Within TPSS, In2Al2Sb3N (Cmm2) is found to have an energy of mixing from In4Sb3N and Al4Sb3N in the P-43m structure of -24.16 meV/atom.